With GW (G0W0@r2SCAN), we obtain for cubic Mg₇CaSe₈ (space group F4̄3m, no. 216) a calculated electronic band gap of 4.3 eV.